With optB88-vdW//r2SCAN+rVV10, we obtain for the reaction Ru(C6H6)(chd) → Ru(C6H6)* + chd (Ru(C6H6)(chd) = (benzene)(1,3-cyclohexadiene)ruthenium) on Si(100)-(2×1):H with one H per dimer atom (1.18 nm² cell) (remark: r2SCAN+rVV10 missed its lab check on barriers; a lower path may exist; from a constrained structure, not a true saddle; the products lie above the transition state) a reaction barrier from the adsorbed state of 1.50 eV and a transition-state energy referenced to the reactants at infinite separation of 0.77 eV.
With HSE06-D3(BJ)//r2SCAN+rVV10 with a ωB97M-V cluster correction, we obtain for the etch step (*O)3SiF + COF2(g) → (*O)2SiF2 + *OCOF (COF2 breaking the Si-O back bond) on amorphous SiO2 with 4.1 OH per nm² (at the Si that starts bonded to F at 1.58, O at 1.60, O at 1.61 and O at 1.63 Å, whose 1.63 Å bond breaks, 1.45 nm² cell) (remark: r2SCAN+rVV10 missed its lab check on barriers; one patch of a glass that a learned potential made; one site of one small amorphous model; the reference surface relaxed to a lower form; the surface is metastable, as it has a lower form) an activation energy Ea with respect to the adsorbed reactant state of 2.04 eV, a ΔE‡ measured from the separated reactants of 1.62 eV, a backward barrier of 3.29 eV and an overall activation energy (maximum energy increase from any state to any subsequent state) of 2.04 eV.